Simulation summary

According to DFT (r2SCAN), ThRhSn [P6̄2m, No. 189] has a net magnetic moment μ of 0.00 μ_B/atom.

According to Meep, on r2SCAN with the gap of HSE06, K₂GeAs₂ [Ibam, No. 72] has a zone efficiency of a planar lens at 532 nm of 18.4 %.

According to HSE06, on the structure from r2SCAN, of the electrons alone, at long wavelengths, NaScHfO₄ [Pmc2₁, No. 26] has a Δn (HSE06) of 0.132 and a refractive index n (HSE06) of 1.908.

At the r2SCAN, with independent particles level, V₆MnSi [Pm3̄, No. 200] (gap: HSE06) shows a thickness for OD 3 at 193 nm of 45 nm, a film n at 193 nm of 1.24 and a film k at 193 nm of 2.43.